Calculated properties

Q: What does mBEEF give for the (110) surface plane of Zr3S [I-4, tetragonal] (15.2 Å film) (remark: doubtful: it includes the strain energy of another functional's geometry)?
A: The E_surf is 1.44 J/m².

Task: estimate the PBEsol result for La3PdGe3 [Imm2].
Answer: Debye temperature ΘD from the average sound velocity 220.5 K